Formula & Symmetry & Functional & E_form [eV atom⁻¹] \\
\hline
orthorhombic Zr-Ga compound Zr3Ga5 & Pmmm & r2SCAN+SOC & -0.59 \\